Computed values

| formula | symmetry | case | theory | remark | result |
|---|---|---|---|---|---|
| CrTiN2 | P4/mmm | -2% uniaxial strain along [001] | DFT-PBE | - | volume per atom 9.1 Å³ per atom |
| LaH2F | P6/mmm | +0.8% uniaxial strain along [11-20] | DFT-PBEsol | - | unit-cell parameter c 4.609 Å; theoretical density 3.863 g/cm³; avg. NN distance rNN 2.338 Å; d_min(La–first shell) 2.305 Å; largest La–ligand distance in the first coordination shell 2.399 Å; mean lateral strain ε_lat -0.124 % |
| HfOS | P213 | - | CHGNet 0.3.0 (machine-learned potential) | - | polycrystalline P-wave velocity 3.945 km s⁻¹; polycrystalline transverse sound velocity 1.585 km s⁻¹; θD from elastic constants 214.5 K |
| SnPbO3 | P4mm | in the unit cell of PbTiO3 | rev-vdW-DF2 | - | reciprocal of the direction-averaged inverse hole effective mass 0.683 m_0; Voigt–Reuss–Hill shear modulus 67.18 GPa; isotropic Young's modulus in the Voigt–Reuss–Hill (VRH) scheme 180.5 GPa; C11 353.7 GPa; C12 134.8 GPa |
| PbMgO2 | P4mm | - | r²SCAN+rVV10 | - | volume per atom 17.2 Å³ per atom |
| ordered Zn0.5Cd0.25Hg0.25Se | P-42m | - | PBE+D3(BJ) | doubtful: it includes the strain energy of another functional's geometry | heat of formation -0.49 eV atom⁻¹ |
| MnCuRbN2 | P-4m2 | - | SevenNet-l3i5 (machine-learned potential) | - | volume per atom 16.4 Å³ per atom |
| V2Ti3CN4 | R-3m | - | DFT (r2SCAN) | doubtful: it includes the strain energy of another functional's geometry | heat of formation -1.52 eV atom⁻¹ |